Simulation summary

## Ca2Au2AsSb(11-20) (P3m1, No. 156), 6.8 Å thick layer
SevenNet-0 (machine-learned potential) results
surface energy: 0.50 J m-2

## ZrSnS3Se (Pmn21, No. 31)
r2SCAN+D3(BJ) results
unit cell dimension a: 3.700 Å
lattice parameter b: 6.508 Å
unit-cell parameter c: 11.99 Å

## In4Al2P5Sb (P1, No. 1), neutral Al antisite on the In site (site 4 of 4), supercell of 48 atoms
DFT-PBEsol results
theoretical maximum gap around the Fermi energy: 0.565 eV
theoretical E_gap (HOMO-LUMO): 0.565 eV

## Hf2ZrTi2S10 (P3m1), Bi substituting for Ti (site 1 of 2), 1 in 6
r2SCAN+rVV10 results
substitution energy E_sub: 4.18 eV